Simulation summary

With BEEF-vdW, we obtain for Pb4CdTe3Se2 (C2/m) a formation enthalpy of -0.45 eV/atom. With MS1, we obtain for HfSi₆W₂ (C222, #21) a formation enthalpy of -0.19 eV/atom. Calculations on LiClF (I4/mmm) with PBEsol yield a formation enthalpy of -1.81 eV/atom. With r2SCAN, we obtain for La2OSe2 (Ibam) a formation enthalpy of -2.87 eV/atom. Calculations on Au₃Ca₂ (P-3m1, #164) with r2SCAN yield a formation enthalpy of -0.66 eV/atom. With SevenNet-0+D3(BJ) (machine-learned potential), we obtain for CdGeK₂Se₄ (I-4, #82) a formation enthalpy of -0.81 eV/atom. Calculations on CuHg₂Te₄Tl (Cm, #8) with r2SCAN yield a formation enthalpy of -0.16 eV/atom. Calculations on NVW (P31m, #157) with LDA (remark: doubtful: it includes the strain energy of another functional's geometry) yield a formation enthalpy of -0.84 eV/atom. Calculations on AlGa₂In₃P₆ (Pmm2, #25) with PET-OMat-S (machine-learned potential) yield a formation enthalpy of -0.34 eV/atom. Calculations on GeTaTi (Pmmn, #59) with r2SCAN yield a formation enthalpy of -0.49 eV/atom. Calculations on Br₂CdCl₂Na₂ (I4/mmm, #139) with PBEsol yield a formation enthalpy of -1.35 eV/atom. With r2SCAN+SOC, we obtain for ordered In₀.₄Ga₀.₆As₀.₈Sb₀.₂ (R3m, #160) (remark: doubtful: it includes the strain energy of another functional's geometry) a formation enthalpy of -0.32 eV/atom. With HSE06, we obtain for BaCa3ZnTe5 (Cm) (remark: doubtful: it includes the strain energy of another functional's geometry) a formation enthalpy of -1.50 eV/atom. With HSE06, we obtain for Be₂PbS₃ (P-3m1, #164) (remark: doubtful: it includes the strain energy of another functional's geometry) a formation enthalpy of -0.43 eV/atom. Calculations on ordered GaAs₀.₈Sb₀.₂ (I-4m2, #119) with PET-MAD-S 1.6 (machine-learned potential) yield a formation enthalpy of -0.39 eV/atom. With PBEsol, we obtain for AgBa₆Pt (Amm2, #38) a formation enthalpy of -0.27 eV/atom. With r2SCAN, we obtain for HfTi2SnC4 (P3m1) a formation enthalpy of -0.17 eV/atom. With PET-OMAD-S (machine-learned potential), we obtain for CaSc₂Se₄ (I422, #97) a formation enthalpy of -1.53 eV/atom. With PET-OMat-S (machine-learned potential), we obtain for Ag₂BInS₄ (I-4, #82) a formation enthalpy of -0.35 eV/atom. With revTPSS, we obtain for MgLu2C2 (P-3m1) (remark: doubtful: it includes the strain energy of another functional's geometry) a formation enthalpy of -0.29 eV/atom. With r2SCAN-L, we obtain for CuRhScSi₂ (I-4m2, #119) a formation enthalpy of -0.67 eV/atom. Calculations on AuNi (Pm-3m, #221) with PBEsol yield a formation enthalpy of 0.10 eV/atom. Calculations on ordered GeS₀.₅Se₁.₂₅Te₀.₂₅ (P3m1, #156) with r2SCAN+D3(BJ) yield a formation enthalpy of -0.16 eV/atom. Calculations on CoGa₂Rh₃ (P2/m, #10) with r2SCAN yield a formation enthalpy of -0.50 eV/atom.